Cs2WO2Cl4 (Imm2) by DFT-r2SCAN -> density 3.98 g/cm³, energy above competing phases -15 meV/atom, cohesive energy 4.25 eV/atom
InAs (P42/mnm) by r2SCAN+rVV10 -> density 5.31 g/cm³, energy above competing phases 78 meV/atom, cohesive energy 3.14 eV/atom; vs measured: InAs (F-43m): density 5.68 g/cm³ (300 K), cohesive energy 144.3 kcal/mol, or 3.129 eV per atom
MgInGaTe2Se2 (R3m) by r2SCAN+rVV10 -> net magnetic moment 0.00 μB/atom
Rb4Hf4Ge3O16 (Pba2) by r2SCANh -> volume 20.3 Å³/atom
palladosilicide (Pd2Si) by DFT-r2SCAN -> density 9.45 g/cm³, energy above competing phases -102 meV/atom, cohesive energy 4.97 eV/atom, states at Fermi level 0.19 per eV per atom; vs measured: density 9.59 g/cm³
SmNiP (P63/mmc), (11-28) facet, non-spin-polarized by DFT-r2SCAN -> work function 3.38 eV
Ti3InO (Cmcm) by DFT-r2SCAN -> resistivity at 300 K of a square wire 8 nm wide in r2SCAN, with any correction for spin-orbit coupling 43.1 μΩ cm, Drude lifetime of the electrons at 300 K in r2SCAN, with any correction for spin-orbit coupling 13.3 fs, phonon-limited resistivity at 77 K by Ziman's formula in r2SCAN, with any correction for spin-orbit coupling 6.26 μΩ cm, plasma energy in r2SCAN, with any correction for spin-orbit coupling 2.54 eV, rise of the phonon-limited resistivity with temperature at 300 K 0.393 % per K, ratio of the highest to the lowest resistivity by direction in r2SCAN, with any correction for spin-orbit coupling 2.91
Na3HTe (Pnma) by Boltzmann equation in r2SCAN -> share of the lattice thermal conductivity that is tunnelling between modes at 300 K by the Boltzmann equation in r2SCAN 26.00 %, ratio of the best direction's lattice thermal conductivity to the worst's at 300 K by the Boltzmann equation in r2SCAN 1.86, lattice thermal conductivity in its worst direction at 300 K by the Boltzmann equation in r2SCAN 0.56 W/(m K), mean width of the phonons, as a share of their frequency, at 300 K by the Boltzmann equation in r2SCAN 6.70 %, mean lattice thermal conductivity at 300 K by the Boltzmann equation in r2SCAN 0.74 W/(m K)